First-principles data

cubic ordered Mg0.125Zn0.875Se in #216, potassium on the magnesium site, ordered alloy by DD-RSH-CAM -> distance from the K atom to its nearest neighbour, Se (charge +3) 2.92 Å, displacement of the K atom from the lattice site (charge +3) 1.49 Å, distance from the K atom to its nearest neighbour, Se (charge +1) 2.88 Å, displacement of the K atom from the lattice site (charge +1) 1.17 Å, distance from the K atom to its nearest neighbour, Se (charge 0) 2.82 Å, displacement of the K atom from the lattice site (charge 0) 0.83 Å